Q: What does PBEsol give for CoPt4 (I4/mmm, No. 139) (spins alternating (101) planes)?
A: The mean atomic volume is 14.2 Å³/atom.